Formula & Symmetry & Case & Functional & Result \\
\hline
ordered Hf$_{0.5}$Zr$_{0.5}$B$_{2}$ & P6/mmm, #191 & under biaxial strain of -3% in the (10$\bar{1}$0) plane, other dimensions fixed & r2SCAN & average distance from each atom to its closest neighbor 2.006 Å; minimum first-shell distance around B 1.776 Å; largest B–ligand distance in the first coordination shell 1.825 Å \\
Fe$_{3}$Ge$_{2}$ & R$\bar{3}$m, #166 & two-up, one-down spin sequence & PBEsol & average distance from each atom to its closest neighbor 2.436 Å \\
Ni$_{2}$Cu$_{2}$In$_{5}$Bi & P3m1, #156 & with the lattice vectors of Ni$_{2}$Ag$_{2}$In$_{5}$Bi & r2SCAN & average distance from each atom to its closest neighbor 2.705 Å; average of the 11 shortest interatomic distances from the Cu site 2.900 Å \\
titanium disulphide & - & nanosheet, biaxial in-plane strain ε = +3% & r2SCAN & average distance from each atom to its closest neighbor 2.449 Å; vertical height h between the lowest and highest atoms 2.723 Å; minimum first-shell distance around S 2.449 Å; largest S–ligand distance in the first coordination shell 2.449 Å \\
Mg2SnCdS4 & C2/m & on the lattice of Mg2SnCdSe4 & PBEsol & average distance from each atom to its closest neighbor 2.734 Å; average of the 6 shortest interatomic distances from the S site 2.823 Å \\
MgVN$_{2}$ & P6$_{3}$/mmc, #194 & with the lattice vectors of MgMoN$_{2}$ & r2SCAN & average distance from each atom to its closest neighbor 2.107 Å; average of the 6 shortest interatomic distances from the V site 2.079 Å \\
NiCo2CuSn4 & C2/m & on the lattice of NiAu2CuSn4 & r2SCAN & average distance from each atom to its closest neighbor 2.656 Å; average of the 8 shortest interatomic distances from the Co site 2.692 Å \\
VPt3 & Pm-3m & +3% biaxial strain in the (001) plane, other dimensions held & PBEsol & average distance from each atom to its closest neighbor 2.777 Å; minimum first-shell distance around V 2.777 Å; largest V–ligand distance in the first coordination shell 2.817 Å \\